Computed values

Task: estimate the DFT-LDA result for MoSe8V3 in No. 6.
Answer: DOS near E_F (about ±0.4 eV) 0.615 states/eV per atom, DOS spin polarization near E_F -4.02 % and maximum local spin moment 0.696 μB

Q: What does vdW-DF2 give for neutral Ag on the Au site in AgAuIn2Ni in No. 156 (30 atoms per supercell)?
A: The DOS near E_F (about ±0.4 eV) is 0.474 states/eV per atom.

Q: What does r2SCAN+D3(BJ) give for ordered PtSe1.4Te0.6 in No. 156?
A: The DOS near E_F (about ±0.4 eV) is 0.298 states/eV per atom.

Task: estimate the HSE result for YCu4Ga in Cmmm.
Answer: DOS near E_F (about ±0.4 eV) 0.369 states/eV per atom

Task: estimate the rVV10 result for substitutional Sb on the Si site in hexagonal pentatitanium trisilicide (site fraction 1/18).
Answer: DOS near E_F (about ±0.4 eV) 0.752 states/eV per atom

Q: What does GGA-PBEsol give for Sc2Pd2Pb in P4/mbm?
A: The DOS near E_F (about ±0.4 eV) is 0.548 states/eV per atom.

Q: What does r2SCAN+rVV10 give for neutral Si on the Mn site in MnSi2VY in No. 119 (25 atoms per supercell) (remark: doubtful)?
A: The DOS near E_F (about ±0.4 eV) is 0.443 states/eV per atom, the DOS spin polarization near E_F is -11.76 %, the net magnetic moment of the simulation cell (spin only) is 2.898 μB and the maximum local spin moment is 3.182 μB.

Q: What does GGA-PBEsol give for a neutral missing Hf atom in AlAuHfNi in No. 164 (32 atoms per supercell)?
A: The DOS near E_F (about ±0.4 eV) is 0.461 states/eV per atom.

Q: What does HSE give for neutral Mo on the Ta site (site 2 of 3) in C8Hf2Mo3Ta3 in No. 1 (32 atoms per supercell) (remark: doubtful: the cells may differ in a second way, such as a distortion that only some of them made, so their differences needn't come from the stated change)?
A: The DOS near E_F (about ±0.4 eV) is 0.213 states/eV per atom.

Task: estimate the GGA-PBEsol result for substitutional N on the O site (next to 2 Cu) in Ba2CuO3 in No. 71 (16.7% N doping).
Answer: DOS near E_F (about ±0.4 eV) 0.355 states/eV per atom

Q: What does HISS give for substitutional Bi on the Al site (site 1 of 2) in D022 vanadium trialuminide in No. 139 (site fraction 1/27) (remark: doubtful: the average over energy may be far from the value at the Fermi level itself, and can even change the other way)?
A: The DOS near E_F (about ±0.4 eV) is 0.165 states/eV per atom.

Task: estimate the HSE12 result for ordered Hf0.5Zr0.375Ti0.125 in No. 31.
Answer: DOS near E_F (about ±0.4 eV) 0.555 states/eV per atom

Task: estimate the optB88-vdW result for Al2La3Sn2Tl2 in No. 8.
Answer: DOS near E_F (about ±0.4 eV) 0.393 states/eV per atom

Task: estimate the rev-vdW-DF2 result for AlB2-type tantalum diboride.
Answer: DOS near E_F (about ±0.4 eV) 0.338 states/eV per atom

Task: estimate the GGA-PBEsol result for CuPt in No. 221 (remark: doubtful: the average over energy may be far from the value at the Fermi level itself, and can even change the other way).
Answer: DOS near E_F (about ±0.4 eV) 1.165 states/eV per atom

Q: What does r²SCAN give for a neutral native Zr interstitial in C2GaZr3 in No. 194 (36 atoms per supercell)?
A: The DOS near E_F (about ±0.4 eV) is 0.242 states/eV per atom.

Q: What does HSE12s give for As4AuLa2Pd3 in No. 115?
A: The DOS near E_F (about ±0.4 eV) is 0.288 states/eV per atom.

Q: What does DFT-LDA give for substitutional Mo on the Sc site in SScZr in No. 129 (site fraction 1/8)?
A: The DOS near E_F (about ±0.4 eV) is 0.866 states/eV per atom.

Task: estimate the GGA-PBEsol result for substitutional Mn on the Fe site (next to 4 Fe and 4 Ni) in Co2Fe6NiPt in No. 99 (16.7% Mn doping).
Answer: DOS near E_F (about ±0.4 eV) 0.946 states/eV per atom, DOS spin polarization near E_F -25.96 %, net magnetic moment of the simulation cell (spin only) 19.45 μB and maximum local spin moment 2.911 μB

Task: estimate the r²SCAN result for substitutional Sn on the Si site (next to 4 Ni and 6 V) in NiSiV in No. 156 (site fraction 1/12) (remark: doubtful).
Answer: DOS near E_F (about ±0.4 eV) 0.534 states/eV per atom, DOS spin polarization near E_F 22.28 %, net magnetic moment of the simulation cell (spin only) 7.751 μB and maximum local spin moment 1.240 μB

Q: What does mBEEF give for NbS8Ta2W in No. 187?
A: The DOS near E_F (about ±0.4 eV) is 0.489 states/eV per atom.

Q: What does r²SCAN give for neutral Ni on the Sc site in Ni2P2Sc in No. 139 (25 atoms per supercell)?
A: The DOS near E_F (about ±0.4 eV) is 0.422 states/eV per atom.

Q: What does r²SCAN give for PdSbSr in No. 194?
A: The DOS near E_F (about ±0.4 eV) is 0.661 states/eV per atom.

Task: estimate the HSE result for CaNbO3 in No. 161.
Answer: DOS near E_F (about ±0.4 eV) 0.258 states/eV per atom

Q: What does PBEsol+SOC give for LaPt4Si in No. 65?
A: The DOS near E_F (about ±0.4 eV) is 0.433 states/eV per atom.

Q: What does LDA (VWN) give for ordered Ta0.5Nb0.5N in No. 164?
A: The DOS near E_F (about ±0.4 eV) is 0.288 states/eV per atom.

Task: estimate the HSE result for Sc3Hf2ZrRu3Ir3 in Imm2.
Answer: DOS near E_F (about ±0.4 eV) 0.174 states/eV per atom and mixing enthalpy with respect to F-43m ScZrRuIr and F-43m ScHfRuIr 0.545 meV/atom

Task: estimate the r²SCAN result for Rh3Al in I4/mmm.
Answer: DOS near E_F (about ±0.4 eV) 0.819 states/eV per atom

Q: What does DFT-LDA give for Hf substituting for Ti in TiPo in P63/mmc (25% Hf)?
A: The DOS near E_F (about ±0.4 eV) is 0.766 states/eV per atom.

Q: What does r2SCAN+D3(BJ) give for GaMgPt2 in No. 139?
A: The DOS near E_F (about ±0.4 eV) is 0.233 states/eV per atom.

Task: estimate the GGA-PBEsol result for substitutional Ti on the Mn site in Mn2Pt9Sn in No. 123 (site fraction 1/4).
Answer: DOS near E_F (about ±0.4 eV) 0.686 states/eV per atom, DOS spin polarization near E_F 28.06 %, net magnetic moment of the simulation cell (spin only) 13.12 μB and maximum local spin moment 3.842 μB

Task: estimate the GGA-PBEsol result for substitutional Ge on the Al site (next to 8 Al and 4 V) in Al6TaV in No. 123 (4.17% Ge doping).
Answer: DOS near E_F (about ±0.4 eV) 0.310 states/eV per atom